Calculated properties

Within r²SCAN+rVV10, hafnium tungsten oxide (Hf$_{2}$WO$_{7}$) [P1] is found to have a calculated band gap of 2.1 eV.